DFT results

We ran ωB97M-V/C-PCM//B3LYP-D4 on the aqueous cleavage of the Si-O bond of Si(OSiH3)2(CH3)-OSiH3 (a cluster model of a low-k organosilicate) by water (helped by H2PO4⁻) (3 additional explicit water molecules, 1 M etchant, associative mechanism) (remark: this method missed its lab check; the change with temperature is unreliable) and found that its log10 of the Eyring rate constant per bond (s⁻¹) at 80 °C and 1 M etchant is -0.9 and its log10 of the Eyring rate constant per bond (s⁻¹) at 160 °C and 1 M etchant is -0.2.
We ran harmonic transition-state theory on rev-vdW-DF2 on HCl* + * → Cl* + H* on Mo(110), with * a surface site (remark: this method missed its lab check on barriers; probably too high; no saddle, as the path falls straight to the products) and found that its log10(k_f/s⁻¹) at 200 °C is 11.7, its log10(k_f/s⁻¹) at 300 °C is 12.0, its log10(k_f/s⁻¹) at 400 °C is 12.3, its base-10 logarithm of the per-site reverse rate constant in s⁻¹ at 300 °C and unit coverages is -8.1 and its reactive sticking coefficient at 300 °C (log10) is 0.0.
When the reaction HF* → F* + H* on Mo/Si-terminated tetragonal MoSi2(110) is calculated with harmonic transition-state theory on r2SCAN+rVV10//rev-vdW-DF2 (remark: the same calculation in rev-vdW-DF2 missed its lab check on barriers), the log10(k_f/s⁻¹) at 200 °C is 8.7, the log10(k_f/s⁻¹) at 300 °C is 9.3, the log10(k_f/s⁻¹) at 400 °C is 9.7, the base-10 logarithm of the per-site reverse rate constant in s⁻¹ at 300 °C and unit coverages is 1.2 and the reactive sticking coefficient at 300 °C (log10) is -1.4.
When substitutional silicon on the zirconium site next to an oxygen self-interstitial in monoclinic zirconium oxide in P21/c, #14 (most stable configuration of each charge state) is calculated with r²SCAN (remark: not checked against measurements), the charge-state +1 relaxation volume, Fermi level pinned to the valence band edge is -0.1 Å³ and the relaxation volume ΔV_rel of the +1 charge state, Fermi energy at the conduction band edge is 0.0 Å³.